| crystal | space group | case | functional | bulk modulus [GPa] |
|---|---|---|---|---|
| trigonal lutetium carbide Lu2C | P-3m1, no. 164 | - | DFT (r2SCAN) | 75 |
| monoclinic WZr2Se3Te3 | Cm, no. 8 | at 4 GPa | rVV10 | 60 |
| rhombohedral Rb3TeO3F3 | R3, no. 146 | - | SevenNet-l3i5 (machine-learned potential) | 30 |
| tetragonal barium strontium aluminum oxide Ba2SrAlO | P4/mmm, no. 123 | in the Ba2SrInO lattice | DFT (r2SCAN) | 34 |
| cubic tantalum antimonide TaSb | P2_13, no. 198 | - | DFT (PBEsol) | 160 |
| hexagonal Cr-Co compound CrCo5 | P-62m, no. 189 | - | PET-OMat-S (machine-learned potential) | 143 |